Ag5In (space group No. 123)
functional: LDA
remark: doubtful: it includes the strain energy of another functional's geometry
formation energy from the elements: 0.03 eV atom⁻¹

Bi2BrIO2 (space group No. 99)
functional: MS1
remark: doubtful: it includes the strain energy of another functional's geometry
formation energy from the elements: -1.02 eV atom⁻¹

C5Si2Ta2V (space group No. 156)
functional: HSE06
formation energy from the elements: -0.03 eV atom⁻¹

B2Ir2Sr (space group No. 70)
functional: rMS-RPBEl
formation energy from the elements: -0.54 eV atom⁻¹

CaMgO4Sr2 (space group No. 65)
functional: LDA
remark: doubtful: it includes the strain energy of another functional's geometry
formation energy from the elements: -2.97 eV atom⁻¹

Pb5STe4 (space group No. 160)
functional: PET-OMat-S (machine-learned potential)
remark: doubtful: it relaxed to a cell whose proportions differ from the given one's by over 8%
formation energy from the elements: -0.28 eV atom⁻¹

HgSe2Te3Zn4 (space group No. 160)
functional: PBEsol
formation energy from the elements: -0.39 eV atom⁻¹

O8Si3Sn (space group No. 47)
functional: PBEsol
formation energy from the elements: -2.39 eV atom⁻¹